Calculated properties

According to r²SCAN+D3, rutile MgF2 (P42/mnm) (remark: the highest polar mode's) has a long-wavelength transverse optical (TO) phonon frequency of 471 cm⁻¹.